Simulation summary

When a surface Si atom (bonded to 3 Co, and to O of the adsorbate; 0.1 Å above the adsorbate-free surface's top heavy atom) beside intact adsorbed SiMe3(OMe) on Si-terminated bare CoSi₂(111) surface (outermost trilayer Si-Co-Si) (coverage 0.91 × 10¹⁴ cm⁻²) is calculated with r²SCAN+rVV10, the Si-Co bond length (min) is 2.26 Å, the longest Si–Co bond length is 2.31 Å and the d(Si–O_ads) is 1.95 Å.